Crystal; Space group; System; Theory; Result
CoAg₂Cu; Ama2; -; DFT-PBEsol; longest distance from Cu to its first shell of neighbours 2.998 Å
MnCu5; P2/m; +1.5% uniaxial strain along [001]; DFT-PBE; "longest distance from Cu to its first shell of neighbours 2.639 Å; mean transverse strain -0.370 %"
BaCuB₂O₅; C2; +1.5% biaxial strain in the (001) plane; DFT-PBE; "longest distance from Cu to its first shell of neighbours 1.973 Å; strain normal to the (001) plane -1.941 %"
spinel CuCrTiS₄; Imma; +1% biaxial strain in the (100) plane; DFT-r2SCAN; longest distance from Cu to its first shell of neighbours 2.274 Å